Computed values

InGaZnO4 in the amorphous phase, O atom (bonded to 2 Ga and 1 Zn; to 2 Ga and 2 Zn without the defect; 3.36 Å from the defect) at interstitial H (charge +1; as a hydroxyl; nearest metals Ga at 2.4 Å, Ga at 2.7 Å, Zn at 2.7 Å, Ga at 2.8 Å and Ga at 3.2 Å) by r²SCAN (remark: such values missed their lab check; a learned potential made the glass; includes a lasting rearrangement of the glass) => NQCC C_Q for ¹⁷O -2.57 MHz, electric field gradient asymmetry parameter 0.53